## gas-phase dissociative electron attachment e⁻ + ZnH(OEt) → Zn(OEt)⁻ + H
CCSD(T)//ωB97X-D3(BJ) results
remark: not checked against measurements
Eth (thermochemical, 0 K): 1.76 eV

## gas-phase dissociative electron attachment e⁻ + HfCp2(OMe)2 → HfCp(OMe)2 + Cp⁻
B2GP-PLYP-D3(BJ)//ωB97X-D3(BJ) results
remark: not checked against measurements
Eth (thermochemical, 0 K): 1.98 eV

## gas-phase dissociative ionization e⁻ + Ti(NEt2)2 → Ti(NEt2)⁺ (rearranged) + NEt2 + 2 e⁻
r2SCAN-D4//ωB97X-D3(BJ) results
remark: not checked against measurements
Eth (thermochemical, 0 K): 9.02 eV

## dissociative attachment process e + ZnFCl → F + ZnCl⁻ in the gas phase
r2SCAN-D4//ωB97X-D3(BJ) results
remark: not checked against measurements
Eth (thermochemical, 0 K): 3.07 eV

## gas-phase ion-pair formation e⁻ + Si(nPr)F2 → SiF2⁻ + nPr⁺ (rearranged) + e⁻
r2SCAN-D4//ωB97X-D3(BJ) results
remark: not checked against measurements
Eth (thermochemical, 0 K): 8.51 eV

## dissociative electron ionisation of an isolated GaH2(NH2) molecule giving neutral GaH(NH2), H⁺ and 2 outgoing electrons
ωB97M-V//ωB97X-D3(BJ) results
remark: not checked against measurements
Eth (thermochemical, 0 K): 16.92 eV

## the gas-phase ion-pair formation e⁻ + SiMe3(NCO) → SiMe2(NCO)⁺ + CH3⁻ + e⁻
PBE0-D3(BJ)//ωB97X-D3(BJ) results
remark: not checked against measurements
Eth (thermochemical, 0 K): 10.46 eV

## fragmentation of an isolated RhH(OAc)2 molecule into RhH(OAc)⁻ and OAc upon electron attachment
ωB97M-V//ωB97X-D3(BJ) results
remark: not checked against measurements
Eth (thermochemical, 0 K): 2.37 eV

## dissociative electron ionisation of an isolated BF2I molecule giving neutral BF2, I⁺ and 2 outgoing electrons
B2GP-PLYP-D3(BJ)//ωB97X-D3(BJ) results
remark: not checked against measurements
Eth (thermochemical, 0 K): 13.72 eV

## gas-phase dissociative electron attachment e⁻ + GaCl(NMe2)2 → GaCl(NMe2) + NMe2⁻
B2GP-PLYP-D3(BJ)//ωB97X-D3(BJ) results
remark: not checked against measurements
Eth (thermochemical, 0 K): 2.70 eV

## the gas-phase dissociative electron attachment e⁻ + Si(NEt2) → Si + NEt2⁻
B2GP-PLYP-D3(BJ)//ωB97X-D3(BJ) results
remark: not checked against measurements
Eth (thermochemical, 0 K): 3.22 eV

## the gas-phase ion-pair formation e⁻ + V(SH)2 → V(SH)⁺ + SH⁻ + e⁻
CCSD(T)//ωB97X-D3(BJ) results
remark: not checked against measurements
Eth (thermochemical, 0 K): 8.31 eV

## dissociative attachment process e + SiF2ClBr → Br + SiF2Cl⁻ in the gas phase
CCSD(T)//ωB97X-D3(BJ) results
remark: not checked against measurements
Eth (thermochemical, 0 K): 1.52 eV

## reaction RuO3F(g) + e⁻ → RuO2F⁺(g) + O⁻(g) + e⁻
CCSD(T)//ωB97X-D3(BJ) results
remark: not checked against measurements; some of this molecule's thresholds have a large triples correction; a ground state's spin is unsure; spin-contaminated
Eth (thermochemical, 0 K): 12.86 eV

## dissociative electron ionisation of an isolated TiFCl2 molecule giving neutral TiFCl, Cl⁺ and 2 outgoing electrons
B2GP-PLYP-D3(BJ)//ωB97X-D3(BJ) results
remark: not checked against measurements
Eth (thermochemical, 0 K): 17.55 eV

## gas-phase dissociative electron attachment e⁻ + Si(OH)2(OMe)2 → Si(OH)(OMe)2⁻ + OH
CCSD(T)//ωB97X-D3(BJ) results
remark: not checked against measurements
Eth (thermochemical, 0 K): 4.51 eV

## gas-phase dissociative ionization e⁻ + InMe(NMe2)2 → InMe(NMe2) + NMe2⁺ + 2 e⁻
PBE0-D3(BJ)//ωB97X-D3(BJ) results
remark: not checked against measurements; a ground state's spin is unsure; the ion is taken intact, though it has a lower isomer
Eth (thermochemical, 0 K): 11.00 eV

## gas-phase dissociative ionization e⁻ + AsCl2(SMe) → AsCl(SMe) + Cl⁺ + 2 e⁻
PBE0-D3(BJ)//ωB97X-D3(BJ) results
remark: not checked against measurements
Eth (thermochemical, 0 K): 16.16 eV

## gas-phase dissociative ionization e⁻ + SnMe2(OMe) → SnMe(OMe) + CH3⁺ + 2 e⁻
ωB97M-V//ωB97X-D3(BJ) results
remark: not checked against measurements
Eth (thermochemical, 0 K): 10.99 eV

## gas-phase dissociative ionization e⁻ + Rh(acac)(cod) → Rh(cod)⁺ + acac + 2 e⁻, acac: acetylacetonato, cod: 1,5-cyclooctadiene
ωB97M-V//ωB97X-D3(BJ) results
remark: not checked against measurements
Eth (thermochemical, 0 K): 10.24 eV

## the gas-phase dissociative ionization e⁻ + RuCp(allyl) → RuCp⁺ + allyl + 2 e⁻
r2SCAN-D4//ωB97X-D3(BJ) results
remark: not checked against measurements
Eth (thermochemical, 0 K): 9.60 eV

## gas-phase electron-impact dissociative ionization e + GeCl3(NH2) → GeCl2(NH2)⁺ + Cl + 2e
CCSD(T)//ωB97X-D3(BJ) results
remark: not checked against measurements
Eth (thermochemical, 0 K): 11.53 eV

## the gas-phase dissociative ionization e⁻ + GaH2Me → GaHMe⁺ + H + 2 e⁻
r2SCAN-D4//ωB97X-D3(BJ) results
remark: not checked against measurements
Eth (thermochemical, 0 K): 9.85 eV

## gas-phase dissociative electron attachment e⁻ + BuPO3H2 → CH2CH2P(O)(OH)2 + C2H5⁻, parent molecule: butylphosphonic acid
B2GP-PLYP-D3(BJ)//ωB97X-D3(BJ) results
remark: not checked against measurements
Eth (thermochemical, 0 K): 3.98 eV